First-principles data

Formula & System & Theory & Remark & Common logarithm of the rate coefficient in s⁻¹ for reaction from the adsorbed state at T = 100 °C & Common logarithm of the rate coefficient in s⁻¹ for reaction from the adsorbed state at T = 200 °C & Common logarithm of the rate coefficient in s⁻¹ for reaction from the adsorbed state at T = 300 °C & Common logarithm of the rate coefficient in s⁻¹ for reaction from the adsorbed state at T = 400 °C \\
\hline
SiO$_2$(101) (α-cristobalite, 4.9 single silanols/nm²) & reaction Mg-O-H* + Zr(NMe2)4 → Mg-O-Zr(NMe2)3* + HNMe2 (next cycle's ligand exchange; following O-H* + MgCp2 → O-Mg(C5H5)* + CpH and then O-Mg(C5H5)* + H2O → O-Mg(OH)* + CpH; the grafted Mg is bonded to two O and one OH of the surface), 1.63 nm² surface cell & transition-state theory on r2SCAN+rVV10 & this method missed its lab check on barriers; a barrierless path may exist; a lower path may exist; the products lie above the transition state; the starting surface has a lower form & 8.9 & 9.7 & 10.2 & 10.5 \\